DFT results

DFT (r2SCAN) gives a neutral Mg vacancy defect in B2Mg2NiRh5 [P4/mbm] (supercell size: 40 atoms) a mean outward shift of the defect site's first shell of neighbours of -0.013 Å and a largest shift of a host atom of 0.072 Å.
DFT (r2SCAN) gives a (110)-oriented surface of AlNiP [F-43m] (slab thickness = 15.4 Å) a work function of 4.37 eV.
DFT (PBEsol) gives CaBi2O4 [Fdd2] a lowest optical phonon at the zone centre (negative if imaginary) of 43.98 cm⁻¹.
TPSS predicts that a (100)-oriented surface of GePtTe [Pca21] (slab thickness = 12.5 Å) (remark: doubtful: it includes the strain energy of another functional's geometry) has a surface energy of 0.89 J/m².
r2SCAN+rVV10 predicts that In2NNi6 [Fm-3m] has a density of states within about 0.2 eV of the Fermi level of 0.576 states/eV per atom.
r2SCAN+SOC gives a neutral Y vacancy defect (next to 3 Sb and 3 Te) in PSb3Te4Y8 [R-3m] (32-atom supercell, elemental reference states) (remark: doubtful: it includes the strain energy of another functional's geometry) a formation energy of 1.85 eV.
PET-MAD-S 1.6 (machine-learned potential) predicts that a (11-20)-oriented surface of BiInN2Sc4 [P-6m2] (slab thickness = 8.2 Å) has a surface energy of 1.24 J/m².
DFT (PBEsol) gives the (001) surface of CoCr2Te4 [C2/m] (11.6 Å film) a density of states within about 0.2 eV of the Fermi level of 0.660 states/eV per atom, a spin polarisation near the Fermi level of 37.53 % and a largest spin moment on one atom of 3.232 μB.
mBEEF predicts that a (110)-oriented film of GaY3Zn2 (approximately 8 Å thick, with Al on the outermost Ga sites) has a density of states within about 0.2 eV of the Fermi level of 0.761 states/eV per atom.
DFT (r2SCAN) gives CuMgP [P4/nmm] a volume of 15.0 Å³ per atom.
optB88-vdW predicts that TaMo3Se4Te4 [P1] has a density of states within about 0.4 eV of the Fermi level of 0.350 states/eV per atom.
PET-OMat-S (machine-learned potential) gives Ir2CoZn [I-4m2] a lowest optical phonon at the zone centre (negative if imaginary) of 134.7 cm⁻¹.